r2SCAN run on amorphous InGaZnO_x (In/Ga/Zn molar ratio 2/1/2), O atom (bonded to 1 In, 2 Ga and 1 Zn; 2.95 Å from the defect) at an O vacancy with one H 2.3 Å away (charge -1; as H on metal; the missing O was bonded to 2 In and 1 Zn; the metals nearest to the vacant site are In at 1.6 Å, In at 1.8 Å, Zn at 2.3 Å, Zn at 2.8 Å and Zn at 3.3 Å) (remark: such values missed their lab check; a learned potential made the glass; metals trap two of the electrons, and in HSE06 such forms are almost never as stable as charge +1) finished: quadrupole coupling C_Q of ¹⁷O = -2.14 MHz, field-gradient asymmetry η = 0.75
r2SCAN+rVV10 run on W(110) with no preadsorbed species, band of the umbrella of CH3 bonded to Si and W (mixed with the antisymmetric deformation of CH3 bonded to Si and W; 2 modes per cell) at the reacting site after the step SiMe3(NMe2) → SiMe3* + NMe2*, 1.1 nm² surface cell (remark: such values missed their lab check in r2SCAN+rVV10; the product may have lower forms) finished: harmonic wavenumber of the band's lowest mode = 1322 cm-1, harmonic wavenumber of the band's highest mode = 1340 cm-1
HSE06 on r2SCAN+rVV10 geometries run on Si-substituted 2H-WSe2 (P63/mmc, 2.08% of Se replaced, N_Si = 6.7×10²⁰ cm⁻³), non-SOC calculation, bulk layered phase, ordered array of charge-neutral dopants, undoped lattice constants from r2SCAN+rVV10 (remark: not checked against measurements) finished: theoretical mean energy of the Si p level in the gap (above the valence band edge) = 1.09 eV, theoretical bottom of the Si p level in the gap (above the valence band edge) = 1.07 eV, theoretical top of the Si p level in the gap (above the valence band edge) = 1.16 eV, filling of the Si p level in the gap = 0.0 %, share on Si of the Si p level in the gap = 27 %
r2SCAN+rVV10 run on otherwise clean Si0.5Ge0.5(001)-2×1, strained to the lattice of Si (−2.0%), reaction PHC(CH3)3* → PC(CH3)3* + H* (decomposition of an adsorbed fragment; the group's H moves to a surface Ge atom that is three or more bonds from its site, and its P atom bonds to a surface Si atom that is two bonds from its site) at the two atoms of one dimer (Si-PHC(CH3)3 and Si-H), 2.36 nm² cell (remark: one random arrangement of the alloy) finished: zero-point correction to the activation barrier = -0.10 eV, zero-point correction to the reaction energy = -0.02 eV
PBEsol ΔSCF on r2SCAN+rVV10 geometries run on am-Al2O3 with a surface OH concentration of 7.2 per nm², surface Al atom (bonded to 5 O, and to O of the adsorbate; 3.4 Å below the adsorbate-free surface's top heavy atom) beside reacted OH (turned into H2O (with H from the slab, on Al)), coverage = 0.90/nm2 (remark: its lab check passed, but had no case like this; one small patch, and a learned potential made the glass; the surface is metastable, as it has a lower form; its calibration, in a metal, may not carry over; other products may be lower) finished: core-level Al 2p3/2 binding energy (from the vacuum level of the adsorbate-free surface, calibrated to one measured line) = 78.93 eV
r2SCAN+rVV10 run on antipolar orthorhombic (Pbca) HfO2 with uncompensated vacancies on 3.12% of the O sites, clamped to the polar phase's (001) plane at -2% biaxial strain, in its own lowest orientation, Hf32O62 cell finished: volume per cation site = 32.87 Å³, mean in-plane stress (positive if tensile) = 1.2 GPa
RPBE//rev-vdW-DF2 run on dissociation of adsorbed SiH into adsorbed H and Si on the Co/Si-terminated CoSi2(110) surface (remark: not checked against measurements) finished: reaction energy (each species adsorbed separately) = 0.41 eV
r2SCAN+rVV10//rev-vdW-DF2 run on reaction Al(C2H5)(Cp)* → Al(C2H5)* + (Cp)* on Al-terminated D023-ZrAl3(110) (remark: this method puts whole depositions too far uphill) finished: reaction energy (each species adsorbed separately) = -0.35 eV
PBEsol run on perovskite BaTiO3 with 1 Y for Ti and 1 F for O in 8 formula units, lowest arrangement found, stress-free, space group P1, pseudocubic axes a ≤ b ≤ c (remark: not checked against measurements; includes local shifts around the defects) finished: mean polar displacement of Ti along b = 0.067 Å, mean polar displacement of Ti along c = 0.146 Å
PBEsol run on amorphous InGaZnO4 surface model (OH coverage = 6.9 nm⁻²), band of the bend of OH bonded to Al and In (the higher in wavenumber of 2 such; one mode per cell) at the reacting site before the step O-H* + O-AlCl2* → (O)2AlCl* + HCl (earlier: AlCl3 monomer binds at O-H and loses Cl as HCl), 1.2 nm² surface cell (remark: not checked against measurements; one small patch, and a learned potential made the glass; other bonds also changed, which the equation doesn't show) finished: infrared intensity (per cell, field normal to the surface) = 6.9 km/mol
PBEsol on HSE06 geometries run on hafnon (hafnium silicate), B_Si–F_O, charge +1, spin 1/2, about Cs symmetry, nucleus: F with 2 Hf at 2.10 to 2.23 Å, 1 B at 2.23 Å and 1 O at 2.39 Å, part of the defect, 2.42 Å from the atom with the most spin finished: net spin on the atom (in its Voronoi cell) = 0.000 electrons
r2SCAN+rVV10 run on near-interface Ga dangling bond backed by three N, SiO2 on the polar faces of Al0.25Ga0.75N, 0.6 Å into the Al0.25Ga0.75N from interface 1, the metal face, (0001), of Al0.25Ga0.75N against SiO2, total charge 0, reaction: among the atoms of Ga-Cl + H2O, a step that breaks Al-Cl and forms Al-O (remark: one path at one site in one model; may include a change elsewhere in the stack; the reactants have a lower arrangement; not checked against measurements) finished: reaction energy (final less initial state) = -1.48 eV
r2SCAN+rVV10 run on MFM capacitor at 0 V (ferroelectric: Pca21 Hf0.5Zr0.5O2 (111), both electrodes: Ir (111)), 6 cation planes thick, ordered alloy, fcc Ir strained to fit the film, abrupt single-domain model, polarization counted from cubic fluorite, polarized from bottom to top, with one O vacancy just under cation plane 6 from the bottom (by its place in the cubic fluorite), on a site that is threefold in the bulk, one per 45 Å², neutral cell, planes counted from the interface that the polarization points away from (remark: not checked against measurements; the vacancy moved to another sort of site, and these values are for that one) finished: mean cation Bader charge in cation plane 1 = 2.60 e, mean cation Bader charge in cation plane 2 = 2.67 e, mean cation Bader charge in cation plane 3 = 2.67 e, mean cation Bader charge in cation plane 4 = 2.67 e, mean cation Bader charge in cation plane 5 = 2.67 e, mean cation Bader charge in cation plane 6 = 2.48 e
HSE06 run on •N≡Si2Ga dangling bond with the N replaced by O, near the interface of Si3N4 on polar-face GaN, GaN(0001)/a-Si3N4, Ga face, interface 1, distance 1.3 Å into a-Si3N4 (remark: one site in one model; shallow levels aren't counted) finished: stable charge across the gap of GaN = 0.00 e
LAK on r2SCAN geometries run on non-crystalline In-Ga oxide of metal composition In:Ga = 2:1, In atom (bonded to 6 O; 3.87 Å from the defect) at two interstitial H from a split H2 (charge 0; as one H on metal and a hydroxyl; the metals nearest to either H are In at 1.8 Å, Ga at 2.6 Å, In at 2.7 Å, In at 2.7 Å and In at 2.8 Å) (remark: such values missed their lab check, which had only other elements; a learned potential made the glass) finished: quadrupole coupling C_Q of ¹¹⁵In = 167 MHz
RPBE on rescaled r2SCAN geometries run on Co (Fm-3m), C-C pair (interstitial C), 108-site supercell, 4.33 Å apart, sharing no host neighbours, each C beside 6 Co (remark: not checked against measurements) finished: binding energy (positive if they attract) = -0.026 eV